{"compound": "monoclinic Y3ONS2", "space_group": "No. 12", "method": "DFT (r2SCAN)", "number of 3p electrons per sulfur atom in filled states": 4.8, "occupied S 3p band center relative to the valence band maximum [eV]": -2.08}
{"compound": "triclinic C20H25NO4", "space_group": "No. 1", "method": "r²SCAN+rVV10", "number of 2p electrons per nitrogen atom in filled states": 3.5, "occupied N 2p band center relative to the valence band maximum [eV]": -4.41}
{"compound": "tetragonal Ni6SiAs", "space_group": "No. 123", "method": "DFT (r2SCAN)", "number of 4p electrons per arsenic atom in filled states": 3.7, "EF-referenced center of mass of the occupied As 4p partial DOS [eV]": -5.99}
{"compound": "orthorhombic La2RuZn intermetallic", "space_group": "No. 38", "method": "DFT (r2SCAN)", "number of 3d electrons per zinc atom in filled states": 9.9, "EF-referenced center of mass of the occupied Zn 3d partial DOS [eV]": -7.31}
{"compound": "tetragonal CrRh5Zn2 intermetallic", "space_group": "No. 139", "method": "DFT (r2SCAN)", "number of 3d electrons per chromium atom in filled states": 4.9, "EF-referenced center of mass of the occupied Cr 3d partial DOS [eV]": -2.32, "number of 4d electrons per rhodium atom in filled states": 8.4, "EF-referenced center of mass of the occupied Rh 4d partial DOS [eV]": -2.79, "number of 3d electrons per zinc atom in filled states": 10, "EF-referenced center of mass of the occupied Zn 3d partial DOS [eV]": -7.20}
{"compound": "orthorhombic GaAl5 intermetallic", "space_group": "No. 65", "method": "DFT (r2SCAN)", "number of 4s electrons per gallium atom in filled states": 1.1, "EF-referenced center of mass of the occupied Ga 4s partial DOS [eV]": -5.94, "number of 4p electrons per gallium atom in filled states": 2.1, "EF-referenced center of mass of the occupied Ga 4p partial DOS [eV]": -4.42, "number of 3p electrons per aluminum atom in filled states": 2.0, "EF-referenced center of mass of the occupied Al 3p partial DOS [eV]": -4.66}
{"compound": "cubic Fe2TaIn intermetallic", "space_group": "No. 225", "method": "DFT (r2SCAN)", "number of 5p electrons per indium atom in filled states": 2.7, "EF-referenced center of mass of the occupied In 5p partial DOS [eV]": -3.36}
{"compound": "tetragonal Y2NiPt4Si3 (yttrium nickel platinum silicide)", "space_group": "No. 115", "method": "DFT (r2SCAN)", "number of 4d electrons per yttrium atom in filled states": 2.1, "EF-referenced center of mass of the occupied Y 4d partial DOS [eV]": -2.93, "number of 3d electrons per nickel atom in filled states": 8.9, "EF-referenced center of mass of the occupied Ni 3d partial DOS [eV]": -1.46, "number of 5d electrons per platinum atom in filled states": 9.0, "EF-referenced center of mass of the occupied Pt 5d partial DOS [eV]": -4.40}
{"compound": "K3SrNp2O9", "space_group": "P3m1", "method": "r²SCAN+U", "number of 3p electrons per potassium atom in filled states": 6.0, "occupied K 3p band center relative to the valence band maximum [eV]": -11.95, "number of 6d electrons per neptunium atom in filled states": 1.7, "occupied Np 6d band center relative to the valence band maximum [eV]": -3.01, "number of 5f electrons per neptunium atom in filled states": 3.5, "occupied Np 5f band center relative to the valence band maximum [eV]": -1.63}
{"compound": "triclinic C14H11F2N3S", "space_group": "No. 2", "method": "r²SCAN+rVV10", "number of 3p electrons per sulfur atom in filled states": 3.9, "occupied S 3p band center relative to the valence band maximum [eV]": -2.94, "number of 2p electrons per fluorine atom in filled states": 5.3, "occupied F 2p band center relative to the valence band maximum [eV]": -5.94}
{"compound": "triclinic TlRu2(P2O7)2", "space_group": "No. 2", "method": "DFT (r2SCAN)", "number of 3p electrons per phosphorus atom in filled states": 1.0, "occupied P 3p band center relative to the valence band maximum [eV]": -7.29, "number of 2p electrons per oxygen atom in filled states": 4.8, "occupied O 2p band center relative to the valence band maximum [eV]": -5.14}
{"compound": "monoclinic Cs6Au3HBr2", "space_group": "No. 12", "method": "r²SCAN+rVV10", "number of 4p electrons per bromine atom in filled states": 5.8, "occupied Br 4p band center relative to the valence band maximum [eV]": -2.20}